rSCAN predicts that YNiCu (Pmma) (remark: doubtful: it includes the strain energy of another functional's geometry) has a formation energy of -0.31 eV per atom. r²SCAN predicts that Pb3Zn3Se5Te (P3m1) has a computed smallest direct gap of 1.010 eV. r²SCAN predicts that SnSe (I4/mmm) has a formation energy of -0.39 eV per atom. In experiments on SnSe (Pnma), the formation enthalpy is -86.4 kJ/mol. optB86b-vdW predicts that rock-salt ScSb (Fm-3m) has a density of states within about 0.2 eV of the Fermi level of 0.180 states/eV per atom and a mean Fermi velocity of 6.756 10⁵ m/s. rigid-ion Morse (force field) gives BaAl2TiO6 (R3) (R3 ordering, 67% unlike pairs) a transverse speed of sound in a polycrystal of 3.227 km/s and an elastic Debye temperature of 448.2 K. r²SCAN predicts that Ag2CoSiTe4 (I-42m) has a lattice constant a of 6.034 Å, a lattice constant c of 12.85 Å, a density of 5.772 g/cm³, a mean distance to the nearest neighbour of 2.616 Å, a shortest distance from Si to its first shell of neighbours of 2.558 Å and a longest distance from Si to its first shell of neighbours of 2.558 Å. r²SCAN gives LaNa2BiS4 (P-1) (-3% [001] uniaxial strain) a longest distance from Na to its first shell of neighbours of 3.065 Å and a mean transverse strain of 0.680 %. SCAN+rVV10 predicts that B6As5Sb (Cm) (biaxially strained by +1% in the (001) plane) has a hole mass (harmonic mean over directions) of 0.230 m_e. MACE-MPA-0 (machine-learned potential) predicts that CoPt12Pd3 (P4/mmm) has a volume of 15.3 Å³ per atom. optB88-vdW gives CoSn2 (I4/mcm) (-1.5% uniaxial strain along [001]) a density of states within about 0.2 eV of the Fermi level of 0.562 states/eV per atom, an energy relative to the unstrained cell of 1.661 meV/atom and a uniaxial stress, positive in tension of -2.148 GPa. r²SCAN gives Cd4MnS4Se (I-4) (antiferromagnetic order between adjacent (101) planes) a largest spin moment on one atom of 4.372 μB and an energy relative to the ferromagnetic start of 0.72 meV per Mn atom. mBJ predicts that YBiO4 (I4_1/amd) (biaxially strained by -1.6% in the (001) plane) has a computed band gap of 2.28 eV.